DFT results

1. short-circuited TiC(111)/ZrO₂(001)/TiC(111) capacitor with a polar Pca2_1 film and Ti-terminated electrodes, 8 cation planes thick, rocksalt TiC coherently strained to the film, sharp interfaces, no domain walls, polarization with respect to cubic fluorite, plane number increasing across the film in the polarization direction: r²SCAN+rVV10 (remark: not checked against measurements; the film became distorted at an interface) DOS at the Fermi level in cation layer 7 0.12 per eV per cation, DOS at the Fermi level in cation layer 8 0.32 per eV per cation
2. short-circuited Mo(110)/ZrO₂(001)/Mo(110) capacitor with a polar Pca2_1 film, 8 cation planes thick, bcc Mo strained to fit the film, abrupt single-domain model, polarization counted from cubic fluorite, with 1 O added for each outermost cation at its top interface, polarized toward the top interface, planes counted from the interface that the polarization points away from: r²SCAN+rVV10 (remark: not checked against measurements) DOS at the Fermi level in cation layer 7 0.0035 per eV per cation, DOS at the Fermi level in cation layer 8 0.045 per eV per cation
3. tetragonal P4mm BaTiO₃ (001) grown on a SrO-terminated SrRuO₃(001) bottom electrode and capped with an Ir(001) top electrode, in short circuit, 17 cation planes with TiO₂ terminal layers, cubic perovskite SrRuO₃ plus fcc Ir taking the film's in-plane lattice constant, abrupt single-domain, P down, numbering from the interface with negative polarization bound charge: r²SCAN+rVV10 (remark: not checked against measurements) DOS at the Fermi level in cation layer 7 4.5e-05 per eV per cation, DOS at the Fermi level in cation layer 8 5.4e-07 per eV per cation, DOS at the Fermi level in cation layer 9 6.2e-06 per eV per cation, DOS at the Fermi level in cation layer 10 1.4e-07 per eV per cation, DOS at the Fermi level in cation layer 11 1.9e-05 per eV per cation, DOS at the Fermi level in cation layer 12 1.2e-06 per eV per cation
4. tetragonal P4mm PbTiO₃ (001) grown on a SrO-terminated SrRuO₃(001) bottom electrode and capped with a Pd(001) top electrode, in short circuit, 17 cation planes with TiO₂ terminal layers, cubic perovskite SrRuO₃ plus fcc Pd taking the film's in-plane lattice constant, abrupt single-domain, P down, numbering from the interface with negative polarization bound charge: r²SCAN+rVV10 (remark: not checked against measurements) DOS at the Fermi level in cation layer 7 6e-06 per eV per cation, DOS at the Fermi level in cation layer 8 8.9e-06 per eV per cation, DOS at the Fermi level in cation layer 9 1.3e-05 per eV per cation, DOS at the Fermi level in cation layer 10 7e-05 per eV per cation, DOS at the Fermi level in cation layer 11 0.0013 per eV per cation, DOS at the Fermi level in cation layer 12 0.00069 per eV per cation
5. short-circuited Mo(110)/Hf₀.₅Zr₀.₅O₂(001)/Mo(110) capacitor with a polar Pca2_1 film, 8 cation planes thick, ordered alloy, bcc Mo strained to fit the film, abrupt single-domain model, polarization counted from cubic fluorite, with Pt in place of the metal of the electrode's first plane at its top interface, polarized toward the top interface, planes counted from the interface that the polarization points away from: r²SCAN+rVV10 (remark: not checked against measurements; an electrode reconstructed) DOS at the Fermi level in cation layer 7 0.0044 per eV per cation, DOS at the Fermi level in cation layer 8 0.098 per eV per cation
6. metal-ferroelectric-metal stack of (001)-oriented P4mm PbTiO₃ and Pt(001) electrodes at zero bias, 17 cation planes, terminated by TiO₂, fcc Pt lattice-matched to the film, abrupt interfaces, single-domain polarization, all outermost cations at the top interface substituted by Al, P pointing to the top interface, planes counted up from the bottom (tail) side: r²SCAN+rVV10 (remark: not checked against measurements) DOS at the Fermi level in cation layer 7 2.6e-06 per eV per cation, DOS at the Fermi level in cation layer 8 1.9e-06 per eV per cation, DOS at the Fermi level in cation layer 9 2.9e-06 per eV per cation, DOS at the Fermi level in cation layer 10 1.6e-05 per eV per cation, DOS at the Fermi level in cation layer 11 0.00016 per eV per cation, DOS at the Fermi level in cation layer 12 0.00016 per eV per cation
7. (0001)-oriented wurtzite ZnO between short-circuited carbon-terminated TaC(111) electrodes, monodomain film of 8 cation layers, rocksalt TaC electrodes strained to the film lattice, sharp interfaces, layer index increasing along P: r²SCAN+rVV10 (remark: not checked against measurements) DOS at the Fermi level in cation layer 7 0.0019 per eV per cation, DOS at the Fermi level in cation layer 8 0.015 per eV per cation
8. a shorted capacitor of polar (Pca21) ZrO2 (001) between W(110) electrodes, 8 cation planes thick, bcc W strained to fit the film, abrupt single-domain model, polarization counted from cubic fluorite, with 1/2 O removed and 1/2 N added for each outermost cation at its top interface, polarized away from the top interface, planes counted from the interface that the polarization points away from: r²SCAN+rVV10 (remark: not checked against measurements) DOS at the Fermi level in cation layer 7 0.0071 per eV per cation, DOS at the Fermi level in cation layer 8 0.18 per eV per cation